r2SCAN+rVV10 predicts that OH-terminated Si(111) (one OH per top Si) with 2.6 OH per nm² replaced by Cl (1.15 nm² surface cell) has a ⟨q_Bader⟩, added Cl, CN_Si = 1 of -0.77 e and a r(Cl-Si), average bond length for added Cl atoms bonded to 1 Si of 2.094 Å.